When Eu1 Li1 P1 Se4 (Ama2) is calculated with HSE06, the spin moment of europium is 6.92 Bohr magnetons.

We ran vdW-DF2 on Eu1 O3 Ti1 (Pm3̄m) and found that its spin moment of europium is 6.64 Bohr magnetons.

When cubic EuF₂ is calculated with vdW-DF2, the spin moment of europium is 6.73 Bohr magnetons.

We ran B3LYP on EuCdGeSe4 (Ama2) and found that its spin moment of europium is 6.94 Bohr magnetons.

We ran AM05 on KEuPSe4 (P21/m) and found that its spin moment of europium is 6.74 Bohr magnetons.

We ran r2SCAN+D3 on Eu1 Pd2 Si2 (I4/mmm) and found that its spin moment of europium is 6.70 Bohr magnetons.

When Cd1 Eu1 Ge1 S4 (Ama2) is calculated with HSE06+D3, the spin moment of europium is 6.89 Bohr magnetons.